With r2SCAN meta-GGA, we obtain for MoPt (Pmma) (-1.6% biaxial strain in the (010) plane) a longest center-to-vertex distance in the Pt coordination polyhedron of 2.808 angstrom and a (010) out-of-plane strain of 1.127 %.
Calculations on ordered In$_{0.25}$Al$_{0.75}$P (Amm2) with r2SCAN meta-GGA yield a longest center-to-vertex distance in the In coordination polyhedron of 2.518 angstrom.
With HSE06 hybrid DFT, we obtain for AlGa$_{2}$P$_{3}$ (I-4m2) (+3% biaxial strain in the (001) plane) a calculated min. direct gap of 2.067 eV.
With r2SCAN meta-GGA, we obtain for GaHRb (R-3m) (on the lattice of KGaH) an electronic density of states near the Fermi level (within about 0.2 eV) of 0.043 states/eV per atom.